Simulation summary

amorphous In-Ga-Zn oxide (In:Ga:Zn = 2:3:1), H atom (neighbours Ga at 1.62 Å (which has 3 O), Ga at 2.16 Å (5 O); nearest O at 2.55 and 2.60 Å) at an O vacancy holding one H (charge +1; as H on metal; the missing O was bonded to 2 In and 2 Ga; nearest metals Ga at 1.9 Å, Ga at 2.2 Å, In at 2.4 Å, In at 2.4 Å and Zn at 3.5 Å) | r²SCAN (remark: such values missed their lab check, which had only other elements; a learned potential made the glass) | NQCC C_Q for ²H 0.069 MHz | electric field gradient asymmetry parameter 0.03
amorphous In-Ga-Zn oxide (In:Ga:Zn = 1:4:1), H atom (neighbours Ga at 1.55 Å (which has 3 O); nearest O at 2.46 and 2.50 Å) at an O vacancy with one H 2.5 Å away (charge +1; as H on metal; the missing O was bonded to 3 Ga; the metals nearest to the vacant site are Ga at 1.8 Å, Ga at 2.2 Å, Ga at 2.3 Å, Zn at 2.8 Å and Ga at 3.1 Å) | LAK on r²SCAN geometries (remark: such values missed their lab check, which had only other elements; a learned potential made the glass) | NQCC C_Q for ²H 0.088 MHz | electric field gradient asymmetry parameter 0.08
amorphous oxide with a metal composition of In:Ga:Zn = 1:3:6, H atom (of a hydroxyl; nearest O at 0.967 and 2.54 Å; its O has Zn at 2.02 Å (which has 4 O), Ga at 2.10 Å (5 O), Zn at 2.28 Å (3 O)) at interstitial H (charge -1; as a hydroxyl; nearest metals Zn at 2.3 Å, Zn at 2.5 Å, Ga at 2.6 Å, Ga at 2.6 Å and Zn at 2.7 Å) | r²SCAN (remark: such values missed their lab check, which had only other elements; a learned potential made the glass; it may ionize in a larger cell; metals trap two of the electrons, and in HSE06 such forms are almost never as stable as charge +1) | NQCC C_Q for ²H 0.300 MHz | electric field gradient asymmetry parameter 0.01
amorphous Ga-Zn mixed oxide with a molar Ga-to-Zn ratio of 5:1, H atom (of a hydroxyl; nearest O at 1.009 and 1.60 Å; its O has Ga at 1.87 Å (which has 4 O), Ga at 1.91 Å (4 O)) at interstitial H (charge +1; as a hydroxyl; nearest metals Ga at 2.4 Å, Ga at 2.5 Å, Ga at 2.5 Å, Zn at 3.0 Å and Ga at 3.1 Å) | r²SCAN (remark: such values missed their lab check, which had only other elements; a learned potential made the glass) | NQCC C_Q for ²H 0.172 MHz | electric field gradient asymmetry parameter 0.07
amorphous In-Ga mixed oxide with a molar In-to-Ga ratio of 1:2, H atom (of a hydroxyl; nearest O at 0.974 and 1.96 Å; its O has Ga at 1.83 Å (which has 4 O), In at 2.19 Å (6 O)) at interstitial H (charge -1; as a hydroxyl; nearest metals Ga at 2.5 Å, In at 2.7 Å, Ga at 2.8 Å, Ga at 3.0 Å and In at 3.1 Å) | LAK on r²SCAN geometries (remark: such values missed their lab check, which had only other elements; a learned potential made the glass; metals trap two of the electrons, and in HSE06 such forms are almost never as stable as charge +1) | NQCC C_Q for ²H 0.261 MHz | electric field gradient asymmetry parameter 0.09
amorphous oxide with a metal composition of In:Ga:Zn = 5:1:6, H atom (neighbours Zn at 1.68 Å (which has 3 O), Zn at 1.77 Å (4 O); nearest O at 2.55 and 2.73 Å; H at 1.73 Å) at two interstitial H from a split H2 (charge 0; as one H on metal and a hydroxyl; the metals nearest to either H are Zn at 1.7 Å, Zn at 1.8 Å, In at 2.7 Å, Zn at 2.7 Å and Zn at 2.7 Å) | HSE06 on r²SCAN geometries (remark: such values missed their lab check, which had only other elements; a learned potential made the glass) | NQCC C_Q for ²H 0.046 MHz | electric field gradient asymmetry parameter 0.81
amorphous In-Ga-Zn oxide (In:Ga:Zn = 2:1:3), H atom (neighbours Ga at 1.59 Å (which has 3 O); nearest O at 2.56 and 2.75 Å) at an O vacancy holding one H (charge -1; as H on metal; the missing O was bonded to 2 In and 1 Ga; nearest metals Ga at 2.0 Å, In at 2.4 Å, In at 2.4 Å, Zn at 3.1 Å and Ga at 3.1 Å) | HSE06 on r²SCAN geometries (remark: such values missed their lab check, which had only other elements; a learned potential made the glass; it may ionize in a larger cell; metals trap two of the electrons, and in HSE06 such forms are almost never as stable as charge +1; includes a lasting rearrangement of the glass) | NQCC C_Q for ²H 0.072 MHz | electric field gradient asymmetry parameter 0.10
amorphous In-Ga mixed oxide with a molar In-to-Ga ratio of 3:1, H atom (neighbours Ga at 1.55 Å (which has 3 O), In at 2.41 Å (5 O); nearest O at 2.61 and 2.65 Å) at an O vacancy holding two H (charge 0; as two H on metals; the missing O was bonded to 2 In and 2 Ga; nearest metals Ga at 1.8 Å, In at 2.3 Å, Ga at 2.5 Å, In at 2.6 Å and Ga at 3.5 Å) | LAK on r²SCAN geometries (remark: such values missed their lab check, which had only other elements; a learned potential made the glass) | NQCC C_Q for ²H 0.084 MHz | electric field gradient asymmetry parameter 0.13
amorphous In-Ga-Zn oxide (In:Ga:Zn = 3:2:1), H atom (of a hydroxyl; nearest O at 0.996 and 1.68 Å; its O has Ga at 1.93 Å (which has 4 O), In at 2.15 Å (5 O), In at 2.52 Å (6 O)) at an O vacancy holding two H (charge +2; as one H on metal and a hydroxyl; the missing O was bonded to 3 In and 1 Ga; nearest metals In at 2.1 Å, In at 2.2 Å, Ga at 2.4 Å, In at 2.4 Å and Ga at 3.7 Å) | LAK on r²SCAN geometries (remark: such values missed their lab check, which had only other elements; a learned potential made the glass) | NQCC C_Q for ²H 0.197 MHz | electric field gradient asymmetry parameter 0.05
amorphous In-Ga mixed oxide with a molar In-to-Ga ratio of 2:1, H atom (neighbours In at 1.89 Å (which has 5 O), In at 2.29 Å (5 O); nearest O at 2.45 and 2.60 Å) at interstitial H (charge -1; as H on metal; nearest metals In at 1.9 Å, In at 2.3 Å, Ga at 3.0 Å, Ga at 3.1 Å and In at 3.2 Å) | r²SCAN (remark: such values missed their lab check, which had only other elements; a learned potential made the glass; usually not the lowest form at this charge) | NQCC C_Q for ²H 0.044 MHz | electric field gradient asymmetry parameter 0.11
amorphous Ga-Zn oxide (Ga:Zn = 2:1), H atom (of a hydroxyl; nearest O at 0.984 and 1.72 Å; its O has Ga at 1.91 Å (which has 5 O), Zn at 1.93 Å (4 O)) at interstitial H (charge +1; as a hydroxyl; nearest metals Ga at 2.4 Å, Ga at 2.5 Å, Zn at 2.5 Å, Ga at 2.6 Å and Ga at 3.4 Å) | LAK on r²SCAN geometries (remark: such values missed their lab check, which had only other elements; a learned potential made the glass; includes a lasting rearrangement of the glass) | NQCC C_Q for ²H 0.228 MHz | electric field gradient asymmetry parameter 0.04
amorphous In-Zn mixed oxide with a molar In-to-Zn ratio of 5:1, H atom (neighbours In at 1.82 Å (which has 4 O), In at 1.97 Å (5 O); nearest O at 2.50 and 2.70 Å) at an O vacancy holding one H (charge -1; as H on metal; the missing O was bonded to 4 In; nearest metals In at 2.0 Å, In at 2.2 Å, In at 2.3 Å, In at 2.4 Å and Zn at 3.3 Å) | HSE06 on r²SCAN geometries (remark: such values missed their lab check, which had only other elements; a learned potential made the glass; it may ionize in a larger cell; metals trap two of the electrons, and in HSE06 such forms are almost never as stable as charge +1) | NQCC C_Q for ²H 0.062 MHz | electric field gradient asymmetry parameter 0.17
amorphous Ga-Zn mixed oxide with a molar Ga-to-Zn ratio of 1:5, H atom (neighbours Ga at 1.65 Å (which has 3 O), Zn at 1.79 Å (3 O); nearest O at 2.83 and 2.83 Å) at an O vacancy holding one H (charge +1; as H on metal; the missing O was bonded to 1 Ga and 2 Zn; nearest metals Ga at 1.8 Å, Zn at 1.9 Å, Zn at 2.4 Å, Zn at 3.3 Å and Zn at 3.6 Å) | r²SCAN (remark: such values missed their lab check, which had only other elements; a learned potential made the glass) | NQCC C_Q for ²H 0.079 MHz | electric field gradient asymmetry parameter 0.14
amorphous In-Ga-Zn oxide (In:Ga:Zn = 1:3:2), H atom (neighbours Zn at 1.63 Å (which has 3 O), Zn at 1.73 Å (3 O); nearest O at 2.74 and 2.84 Å) at an O vacancy holding one H (charge +1; as H on metal; the missing O was bonded to 1 Ga and 3 Zn; nearest metals Zn at 1.9 Å, Zn at 1.9 Å, Ga at 2.4 Å, Zn at 3.0 Å and Ga at 3.4 Å) | r²SCAN (remark: such values missed their lab check, which had only other elements; a learned potential made the glass; the sign means little, as η is near 1) | NQCC C_Q for ²H 0.043 MHz | electric field gradient asymmetry parameter 0.97
amorphous In-Ga oxide (In:Ga = 1:5), H atom (neighbours Ga at 1.66 Å (which has 4 O), Ga at 2.07 Å (5 O); nearest O at 2.46 and 2.68 Å) at an O vacancy holding two H (charge 0; as two H on metals; the missing O was bonded to 3 Ga; nearest metals Ga at 2.0 Å, Ga at 2.1 Å, Ga at 2.5 Å, Ga at 3.4 Å and In at 3.5 Å) | r²SCAN (remark: such values missed their lab check, which had only other elements; a learned potential made the glass) | NQCC C_Q for ²H 0.049 MHz | electric field gradient asymmetry parameter 0.48
amorphous oxide with a metal composition of In:Ga:Zn = 4:1:1, H atom (neighbours Ga at 1.78 Å (which has 4 O), In at 1.84 Å (5 O); nearest O at 2.47 and 2.48 Å) at an O vacancy with one H 4.2 Å away (charge -1; as H on metal; the missing O was bonded to 1 In and 2 Ga; the metals nearest to the vacant site are Zn at 1.7 Å, In at 1.8 Å, In at 2.3 Å, In at 2.4 Å and Ga at 3.5 Å) | HSE06 on r²SCAN geometries (remark: such values missed their lab check, which had only other elements; a learned potential made the glass; metals trap two of the electrons, and in HSE06 such forms are almost never as stable as charge +1) | NQCC C_Q for ²H 0.073 MHz | electric field gradient asymmetry parameter 0.16
amorphous oxide with a metal composition of In:Ga:Zn = 3:1:1, H atom (of a hydroxyl; nearest O at 0.984 and 1.82 Å; its O has Zn at 1.96 Å (which has 4 O), Zn at 2.06 Å (4 O), In at 2.22 Å (6 O)) at interstitial H (charge +1; as a hydroxyl; nearest metals Zn at 2.4 Å, Zn at 2.4 Å, In at 2.7 Å, In at 2.9 Å and Ga at 3.0 Å) | LAK on r²SCAN geometries (remark: such values missed their lab check, which had only other elements; a learned potential made the glass) | NQCC C_Q for ²H 0.234 MHz | electric field gradient asymmetry parameter 0.06
amorphous In-Zn mixed oxide with a molar In-to-Zn ratio of 1:1, H atom (neighbours Zn at 1.66 Å (which has 3 O), In at 2.03 Å (5 O), In at 2.44 Å (5 O); nearest O at 2.71 and 2.76 Å) at an O vacancy holding two H (charge +2; as one H on metal and a hydroxyl; the missing O was bonded to 3 In and 1 Zn; nearest metals Zn at 1.8 Å, In at 2.2 Å, In at 2.3 Å, In at 2.8 Å and In at 3.0 Å) | LAK on r²SCAN geometries (remark: such values missed their lab check, which had only other elements; a learned potential made the glass; the sign means little, as η is near 1) | NQCC C_Q for ²H 0.042 MHz | electric field gradient asymmetry parameter 0.89
amorphous In-Zn oxide (In:Zn = 2:1), H atom (of a hydroxyl; nearest O at 0.976 and 1.81 Å; its O has Zn at 1.91 Å (which has 4 O), In at 2.30 Å (6 O)) at interstitial H (charge +1; as a hydroxyl; nearest metals Zn at 2.4 Å, In at 2.6 Å, In at 2.8 Å, In at 2.9 Å and In at 3.0 Å) | LAK on r²SCAN geometries (remark: such values missed their lab check, which had only other elements; a learned potential made the glass; the structure isn't a minimum in HSE06) | NQCC C_Q for ²H 0.254 MHz | electric field gradient asymmetry parameter 0.09
amorphous oxide with a metal composition of In:Ga:Zn = 2:1:2, H atom (of a hydroxyl; nearest O at 1.031 and 1.47 Å; its O has Ga at 1.98 Å (which has 4 O), In at 2.24 Å (5 O), In at 2.31 Å (6 O)) at interstitial H (charge +1; as a hydroxyl; nearest metals In at 2.6 Å, In at 2.7 Å, Ga at 2.7 Å, In at 2.8 Å and In at 3.0 Å) | HSE06 on r²SCAN geometries (remark: such values missed their lab check, which had only other elements; a learned potential made the glass) | NQCC C_Q for ²H 0.131 MHz | electric field gradient asymmetry parameter 0.12